Calculated properties

Compound & Symmetry & System & Theory & Work function Φ [eV] \\
\hline
Hf₂CuGe₂ (hafnium copper germanide) & C2/m, No. 12 & (0 0 1) facet, slab thickness = 8.6 Å & TASK & 3.4 \\